| Compound | Symmetry | Method | CIELAB lightness L* | Color coordinate a* | b* | CIELAB chroma |
|---|---|---|---|---|---|---|
| Sc2CuAl9 | P4/mmm | r2SCAN | 86 | -1 | 2 | 3 |
| Ti4Mo2Si3C3 | C2/c | r2SCAN | 74 | 3 | 1 | 3 |